Calculated properties

formula  symmetry  theory  net spin moment [μB per atom]
Mn3Co5Pd2  P3m1  r2SCAN meta-GGA  2.01